SnP3 (R-3m), neutral phosphorus vacancy defect (Vac_P), phosphorus-rich, 32 atoms/cell
functional: DFT (PBE)
formation energy: 1.28 eV

InAlB2Sb4 (Cm), (010) surface, 8.1 Å film
functional: DFT (PBEsol)
ionization potential: 4.69 eV

HfTiO4 (I41/a)
functional: SCAN
remark: doubtful: it includes the strain energy of another functional's geometry
energy of mixing from HfO2 and TiO2 in the P42/nmc structure: -55.31 meV/atom

Na3AlP2 (C2/c), silicon on the phosphorus site (Si_P), 1/8 substitution
functional: PBEsol0
remark: doubtful
calculated widest gap near the Fermi level: 1.404 eV

Sc2CSe (R3m), (11-20) surface, 9.5 Å film
functional: PBE0
calculated smallest direct gap: 2.197 eV

WTaC2 (P-6)
functional: DFT (PBEsol)
density: 14.17 g/cm³
mean distance to the nearest neighbour: 2.108 Å
lattice constant a: 5.216 Å
lattice constant c: 5.802 Å
mean distance from W to its 6 nearest neighbours: 2.146 Å

LaNi2B2C (I4/mmm), neutral nickel on the boron site (Ni_B), 30-atom supercell, referenced to the pure elements
functional: PET-OMat-S (machine-learned potential)
formation energy: 1.77 eV

Pt, neutral hydrogen interstitial defect (H_i), 27-atom supercell, referenced to the pure elements
functional: vdW-DF2
remark: doubtful: it includes the strain energy of another functional's geometry
formation energy: 1.37 eV

MoN (11-20) (P63/mmc), 5.7 Å slab
functional: DFT (PBEsol)
surface energy: 2.60 J/m²

MoSSe (P-3m1), isolated sheet, number of layers: 5
functional: PBE+D3(BJ)
mean distance to the nearest neighbour: 2.445 Å
height between the outermost atoms: 28.19 Å
mean spacing of the layers: 6.236 Å

FeCo2Ni (Pmm2)
functional: DFT (PBEsol)
net magnetic moment: 1.55 μB per atom

Fe3Ni2, (110) film, about 8 Å thick ({321} on the underlying cubic axes)
functional: DFT (PBE)
net magnetic moment: 1.90 μB per atom

PbSiGe2 (11-20) (R3m), 10.4 Å slab
functional: DFT (PBEsol)
density of states within about 0.2 eV of the Fermi level: 0.310 states/eV per atom

Zr2InC MAX phase, neutral carbon vacancy defect (Vac_C), 32-atom supercell, referenced to the pure elements
functional: r2SCAN meta-GGA
formation energy: 3.48 eV

Ga4AlP5 (Imm2), neutral phosphorus vacancy defect (Vac_P) (next to 2 Al and 2 Ga), 30-atom supercell, referenced to the pure elements
functional: PET-OMat-S (machine-learned potential)
formation energy: 3.46 eV

Bi2Sb2Se3Te3 (P-1), neutral Bi-on-Sb antisite, 30-atom cell
functional: PBE+D3(BJ)
mean outward shift of the defect site's first shell of neighbours: 0.052 Å
largest shift of a host atom: 0.087 Å